Calculated properties

layered hexagonal (held flat) AlN with Lu on 8.33% of the cation sites, clamped to the wurtzite phase's (0001) plane at -2% biaxial strain, one quasi-random Al44Lu4N48 cell
functional: GGA-PBEsol
remark: not checked against measurements
energy relative to the wurtzite film: 525.4 meV per formula unit

germanium replacing one molybdenum atom 1.7 Å beneath the silicon-terminated (10-11) face of hexagonal MoSi2, Ge moves off-site on relaxation
functional: r²SCAN+rVV10 on rescaled rev-vdW-DF2 geometries
remark: the same calculation in rev-vdW-DF2 missed its lab check on pure metals
substitution energy (Ge taken from solid Ge, Mo returned to solid Mo): 2.05 eV
segregation energy (from the like site 4.6 Å deep, negative if this site is favored): -3.00 eV

aqueous equilibrium [VO(OH)3] + H3PO4 + H2O ⇌ [VO2(H2PO4)(H2O)3], ligand, in any protonation state: phosphate
functional: r²SCAN-D4/SMD//B3LYP-D4 with 12 explicit outer waters
remark: not checked against measurements, and ωB97M-V/SMD's mean absolute error on binding constants is 1.8 log units
log10 of the equilibrium constant at 25 °C: -2.6

gaseous cyclo[CH2CH2CH2CH2CH2], 10 Pa in 100 Pa of N2
functional: unimolecular rate theory on ωB97M-V//PBE0-D3(BJ)
remark: this method missed its lab check on main-group rates; faster routes may be missing
log10 of an upper bound on the total one-step unimolecular decomposition rate in s⁻¹ (100 °C): -38.2
log10 of an upper bound on the total one-step unimolecular decomposition rate in s⁻¹ (200 °C): -26.3
log10 of an upper bound on the total one-step unimolecular decomposition rate in s⁻¹ (300 °C): -18.5
log10 of an upper bound on the total one-step unimolecular decomposition rate in s⁻¹ (400 °C): -13.0
temperature at which an upper bound on the total one-step unimolecular decomposition rate reaches 0.01 s⁻¹: 760 °C

β-Si3N4(0001) with 6.0 OH and 6.0 NH per nm², recoil ejection of NH from the surface, kick along the outward normal to the group NH as a whole, which has 2 N-Si bonds to the surface and whose N lies 1.35 Å below the highest atom, 1.50 nm² cell at 0 K, one trajectory after a recoil of 11.47 eV
functional: r²SCAN molecular dynamics
greatest force pulling the NH back: 6.19 eV/Å
rise of the NH at the greatest force: 0.8 Å
angle of its flight from the normal (as the NH comes clear): 24 degrees
kinetic energy of its lateral motion (as the NH comes clear): 0.13 eV
kinetic energy of its rotation and vibration (as the NH comes clear): 0.01 eV
kinetic energy of the slab (as the NH comes clear): 2.84 eV

gaseous InCl2(NMe3), name: dichloro(trimethylamine)indium
functional: ωB97X-D3(BJ)
zero-point energy: 3.431 eV

Zr(NEtMe)4 adsorbed on Si0.5Ge0.5(100)-(2×1), with one H on each dimer atom, undissociated, 0.41 molecules/nm²
functional: r²SCAN+rVV10
remark: one random arrangement of the alloy
shortest nonbonded distance from adsorbate Zr to surface H: 3.40 Å

the reaction Co(PF2)(PF3)* → Co(PF2)* + PF3* on Al/Co-terminated CoAl(110)
functional: r²SCAN+rVV10//rev-vdW-DF2
remark: the same calculation in rev-vdW-DF2 missed its lab check; the saddle has no imaginary mode on a rigid slab; the energy of spin polarization is rev-vdW-DF2's; may be too high, as its change with spin is borrowed; an earlier saddle may be higher; the slab's lower magnetic state isn't used
activation barrier from the adsorbed reactant: 0.02 eV